Q: What does hybrid DFT (HSE06) give for V_O near the a-Al2O3/a-InGaZnO4 interface (mixed Al/Ga/In coordination (1/1/1), 0.7 Å inside a-InGaZnO4 from interface 2) (remark: one site in one model; one charge is only metastable; not converged with the cell's size; a lower structure may be missing; this method missed its lab check; includes rebonding)?
A: The vertical defect level above the valence band edge of amorphous InGaZnO4, charge state +1 to +2 is 0.58 eV, the energy gained by relaxing the defect in charge state +2 from the geometry of charge state +1 is 3.60 eV and the mass-weighted displacement ΔQ between charge states +2 and +1 is 17.4 amu^½ Å.

Task: estimate the hybrid DFT (HSE06) result for V_O near the a-HfO2/a-InGaZnO4 interface (mixed Ga/In coordination (2 Ga, 1 In), 6.3 Å inside a-InGaZnO4 from interface 1) (remark: one site in one model; a metastable level; includes a wider rearrangement of the stack; not converged with the cell's size; this method missed its lab check; includes rebonding).
Answer: vertical defect level above the valence band edge of amorphous InGaZnO4, charge state +1 to 0 2.93 eV, energy gained by relaxing the defect in charge state 0 from the geometry of charge state +1 1.32 eV, vertical defect level above the valence band edge of amorphous InGaZnO4, charge state 0 to +1 0.40 eV, energy gained by relaxing the defect in charge state +1 from the geometry of charge state 0 1.20 eV and mass-weighted displacement ΔQ between charge states +1 and 0 8.1 amu^½ Å

Task: estimate the hybrid DFT (HSE06) result for an O vacancy near the interface of amorphous SiO2 on amorphous InGaZnO4 (model 2) (6.6 Å into the amorphous InGaZnO4 from interface 1, at a site bonded to 3 Ga + 1 In) (remark: one site in one model; a metastable level; the glass itself may hold the carrier; a nearby site is lower; a lower state of another sort isn't counted; a lower structure may be missing; this method missed its lab check; includes rebonding).
Answer: vertical defect level above the valence band edge of amorphous InGaZnO4, charge state +1 to +2 0.99 eV, energy gained by relaxing the defect in charge state +2 from the geometry of charge state +1 1.56 eV and mass-weighted displacement ΔQ between charge states +2 and +1 7.6 amu^½ Å